Calculated properties

compound & symmetry & system & theory & remark & result \\
\hline
wurtzite gallium nitride & - & Cd–Ge defect pair (CdGa–GeGa), charge +1, spin 1/2, about C1 symmetry, nucleus: Ga with 4 N at 1.93 to 1.97 Å, 5.16 Å from the atom with the most spin & r2SCAN on HSE06 geometries & - & quadrupole coupling eQVzz/h of ⁶⁹Ga 4.14 MHz; net spin on the atom (in its Voronoi cell) 0.002 electrons \\
reaction Al(N(CH3)2)* → Al* + N(CH3)2* on Al/Rh-terminated RhAl(110) precovered with 4.0 Cl per nm² & - & A = 1.01 nm² & harmonic transition-state theory on r2SCAN+rVV10//rev-vdW-DF2 & the same calculation in rev-vdW-DF2 missed its lab check on clean surfaces' barriers; the layer rearranges into a higher form than its reference, and a lower one may exist; an adsorbed state may be short-lived; the barrier may be too high, as the path starts above the reactants' lowest state & log10 of the backward rate constant in s⁻¹ (300 °C, per site at unit coverages) 10.3 \\
cubic boron nitride & - & antisite N on the B sublattice (NB), spin magnetic moments of 0 and 1 μB in charge states 0 and -1, respectively & HSE06 & a lower electronic state was found; such values missed their lab check & relaxation energy (charge 0, from the geometry of charge -1) 2.07 eV; Huang Rhys factor (charge 0, from the geometry of charge -1) 21; effective phonon energy (charge 0, along the 0/-1 configuration coordinate) 97 meV; effective phonon energy (charge -1, along the 0/-1 configuration coordinate) 77 meV; emission width at 0 K (hole capture at charge -1) 0.62 eV \\
ordered Hf$_{0.5}$Zr$_{0.5}$O$_{2}$ & Cmmm & As interstitial defect ($\mathrm{As_{i}}$) & DD-RSH-CAM & a lower state may be missing; a charge may not be stable; this method missed its lab check & transition level below conduction band (-3/-4) 0.77 eV \\
(001)-oriented monoclinic HfO$_{2}$ on amorphous SiO$_{2}$ & - & O atom (bonded to 1 Si at 1.62 Å and 2 Hf at 2.08 to 2.48 Å; 2.8 Å from the defect's centre; 0.2 Å into the monoclinic HfO2 from the interface) at an O vacancy (charge 0; 0.6 Å into the amorphous SiO2 from the interface) in a stack & HSE06 ΔSCF & atoms' shifts narrowly missed their lab check; one small model of the interface & core-level O 1s binding-energy shift (relative to the same atom without the defect) -0.06 eV \\
rutile tin dioxide & P4$_{2}$/mnm & Os incorporated on the Sn sublattice (OsSn), charge +3, spin 1/2, about D2h symmetry, nucleus: Sn with 6 O at 2.03 to 2.18 Å, 3.24 Å from the atom with the most spin, mean of 2 alike & HSE06 & - & net spin on the atom (in its Voronoi cell) 0.019 electrons; net s spin on the atom (in its PAW sphere) 0.011 electrons; net p spin on the atom (in its PAW sphere) 0.012 electrons; net d spin on the atom (in its PAW sphere) 0.007 electrons; net f spin on the atom (in its PAW sphere) 0.001 electrons \\
hydroxylated monoclinic HfO2(-111), with 2.3 terminal OH and 2.3 bridging OH per nm² & - & surface O atom (bonded to Hf, and to Hf of the adsorbate; accepting an H bond from O; 0.1 Å above the adsorbate-free surface's top heavy atom) beside the adsorbed product of the step O-Hf(OtBu)3* + H2O → O-Hf(OH)(OtBu)2* + tBuOH (earlier: Hf(OtBu)4 binds at O-H and loses OtBu as tBuOH), coverage 0.76 per nm² & r2SCAN ΔSCF on r2SCAN+rVV10 geometries & its lab check passed, but had no case like this; the product may have lower forms & core-level O 1s binding energy (from the vacuum level of the adsorbate-free surface, calibrated to one measured line) 535.02 eV; core-level O 1s binding-energy shift (relative to the substrate's own line) -0.19 eV; initial-state part of the O 1s shift (relative to the substrate's own line) -0.27 eV; final-state (screening) part of the O 1s shift (relative to the substrate's own line) 0.08 eV \\
amorphous In-Ga-Zn-O (In:Ga:Zn = 3:2:1) & - & O atom (bonded to 3 In; 2.94 Å from the defect) at interstitial H (charge +1; as a hydroxyl; nearest metals In at 2.4 Å, In at 2.6 Å, Ga at 3.0 Å, In at 3.1 Å and In at 3.3 Å) & r2SCAN & such values missed their lab check; a learned potential made the glass & quadrupole coupling C_Q of ¹⁷O 4.51 MHz; field-gradient asymmetry η 0.23 \\
diamond (carbon) & - & substitutional Pt atom (PtC), N↑ − N↓ equivalent to 2 μB at q = 0 and 3 μB at q = -1, higher-lying local minimum at q = 0 & HSE06 & such values missed their lab check & emission width at 0 K (electron capture at charge 0) 0.19 eV; emission width at 0 K (hole capture at charge -1) 0.21 eV \\
beta-silicon nitride & - & Mg–P defect pair (MgSi–PSi), charge +1, spin 1, about C1 symmetry, nucleus: Si with 4 N at 1.72 to 1.74 Å, 1.74 Å from the atom with the most spin & DD-PBE0 on HSE06 geometries & - & net spin on the atom (in its Voronoi cell) 0.002 electrons \\
bare Ta(110) & - & Mo atom (in C5MoO5; bonded to 5 C, and to 2 Ta of the surface) of the adsorbed product of the step Mo(CO)6 → Mo(CO)5* + CO*, coverage 0.81 per nm² & PBEsol ΔSCF on r2SCAN+rVV10 geometries & not checked against measurements; the product may have lower forms; less sure for a transition metal in a compound & core-level Mo 3d5/2 binding-energy shift (relative to Mo bonded to 6 C in gaseous hexacarbonylmolybdenum, after adding the adsorbate-free surface's work function) -2.10 eV \\
aqueous H$_{2}$O$_{2}$/HF oxidation of the edge SiHF-Si bond on an H-terminated Si10 cage representing Si(100) & - & extra explicit H2O: 3, etchant: 1 M and preassociated, oxidation: multistep & ωB97M-V/C-PCM//B3LYP-D4 & this method missed its lab check & Gibbs energy barrier at 25 °C (largest rise from the reactants or any minimum reached first) 82.7 kJ/mol; log10 of the Eyring rate per bond in s⁻¹ (25 °C, 1 mol/L of preassociated etchant) -1.7 \\
germanium (space group Fd-3m) with a substitutional sulfur concentration of 1.4×10²¹ atoms/cm³ (3.12 at.%) & - & periodic dopants in charge state q = 0, undoped lattice parameters from r2SCAN, w/o SOC, CB edge taken as E$_{c}$(L) & r2SCAN & not checked against measurements; its carriers are neither clearly free nor bound & energy of the conduction valley at Γ relative to the band edge (undoped host) -0.062 eV; energy of the conduction valley at 0.81 of the way from Γ to X relative to the band edge (undoped host) 0.346 eV \\
S-covered (15.3 per nm²) rearranged C54-TiSi$_{2}$(001), starting from the bare surface & - & reaction S(g) → S(surface), cell area 1.57 nm² & rev-vdW-DF2//r2SCAN+rVV10 & not checked against measurements; a rebuilt layer, which a real surface needn't reach & mean reaction energy (from zero up to this coverage) -4.50 eV \\
Nb3Al & Pm-3n & free-standing 0.92 nm diameter [110] nanowire, 28 atoms per repeat, as Al7Nb21 & r2SCAN & not checked against measurements; magnetic here, unlike the bulk, perhaps spuriously & excess energy over the bulk crystal (0 K) 1.112 eV/atom; excess energy per nominal surface area (0 K) 2.33 J/m² \\
a-GaZnO (Ga:Zn = 1:5) & - & H atom (of a hydroxyl; nearest O at 1.002 and 1.68 Å; its O has Zn at 2.01 Å (which has 4 O), Zn at 2.05 Å (4 O), Zn at 2.16 Å (4 O)) at interstitial H (charge +1; as a hydroxyl; nearest metals Zn at 2.3 Å, Zn at 2.3 Å, Zn at 2.4 Å, Zn at 2.6 Å and Zn at 2.9 Å) & r2SCAN & such values missed their lab check, which had only other elements; a learned potential made the glass & quadrupole coupling C_Q of ²H 0.187 MHz; field-gradient asymmetry η 0.01 \\
silver & Fm$\bar{3}$m & vacancy-assisted Ru migration, occupying the Ag lattice site, associated with a missing Ag atom & r2SCAN & this method missed its lab check on differences between solutes & activation energy of diffusion with equilibrium vacancies 1.91 eV; activation energy of diffusion at a fixed vacancy concentration 1.07 eV \\
a-InGaO (In:Ga = 1:1) & - & O atom (bonded to 1 In and 2 Ga; 1.54 Å from the defect) at interstitial H (charge -1; as a hydroxyl; nearest metals Ga at 2.5 Å, In at 2.5 Å, In at 2.7 Å, In at 2.7 Å and In at 2.8 Å) & LAK on r2SCAN geometries & such values missed their lab check; a learned potential made the glass; it may ionize in a larger cell; metals trap two of the electrons, and in HSE06 such forms are almost never as stable as charge +1; includes a lasting rearrangement of the glass; the sign means little, as η is near 1 & quadrupole coupling C_Q of ¹⁷O -3.20 MHz \\
surface reaction CH$_{3}$CH(CH$_{3}$)OH_ads → CH$_{3}$CH(CH$_{2}$)OH_ads + H_ads on Ir(111) with 7.8 × 10¹⁴ cm⁻² of preadsorbed Cl & - & A = 1.03 nm² & RPBE//rev-vdW-DF2 & the layer rearranges into a higher form than its reference, and a lower one may exist; the search may have missed a lower arrangement of the layer & energy of the transition state relative to the gas-phase reactant 2.25 eV; energy of the transition state less that on the clean surface, both relative to the gas 1.30 eV \\
hydroxylated wurtzite ZnO(0001), with 5.6 bridging OH per nm² & - & surface O atom (bonded to 2 H and Zn; donating an H bond to O; 0.6 Å above the adsorbate-free surface's top heavy atom) beside reacted trisilylamine (split into H8NSi3 (on O and Zn) and H (on Zn)), coverage 0.92 per nm² & r2SCAN ΔSCF on r2SCAN+rVV10 geometries & its lab check passed, but had no case like this; the slab has an unscreened polarization field; other products may be lower & final-state (screening) part of the O 1s shift (relative to the substrate's own line) 1.89 eV \\
F-43m InAs with [Sn_As] = 1.1×10²¹ cm⁻³ (6.25% of As sites) & - & periodically repeated neutral impurity, at the pure host's r2SCAN+rVV10 lattice constants, SOC not included & LAK on r2SCAN geometries & not checked against measurements; the band is ill-defined at some k-points; the mass is rough, as the band is strongly mixed & band velocity relative to the undoped band's (corrected for the array's band folding, at the Fermi surface) 1.04 \\
porous methylated silica glass (SiCOH) containing two CH3 groups per three Si (modeled by Si$_{27}$C$_{18}$O$_{45}$H$_{54}$) & - & reaction Si-O + CH3OH → Si-OCH3 + H-O of one molecule with one Si-O bond, representative scissile bond of 1.62 Å, attacked Si center bearing 3 O and 1 C, departing O 2-fold coordinated by Si with a bond angle of 139° & r2SCAN+rVV10 & this method missed its lab check on reaction energies; the glass is a bond-switching model & free energy of reaction (each gas at 1 bar, 25 °C) 0.60 eV; free energy of reaction (each gas at 1 bar, 400 °C) 1.19 eV; free energy of reaction (each gas at 1 bar, 900 °C) 1.91 eV \\
bare InP(111)A-(2×2) & - & reaction SiH4(g) → SiH3* + H* (dissociative adsorption; SiH3 goes to the P atom and H to the In atom) at two bonded surface atoms (bare In and bare P), surface supercell of 1.80 nm² & r2SCAN+rVV10 & - & length of the new Si-P bond in the product 2.25 Å; length of the new H-In bond in the product 1.74 Å \\
cubic yttrium oxide & Ia$\bar{3}$ & Ca incorporated on the Y sublattice (CaY), charge 0, spin 1/2, on the Y site with 6 O at a mean 2.28 Å, about C1 symmetry, nucleus: Ca with 6 O at 2.29 to 2.52 Å, part of the defect, 2.52 Å from the atom with the most spin & PBEsol on HSE06 geometries & a lower, rearranged state exists & quadrupole coupling eQVzz/h of ⁴³Ca -3.86 MHz; net spin on the atom (in its Voronoi cell) -0.001 electrons \\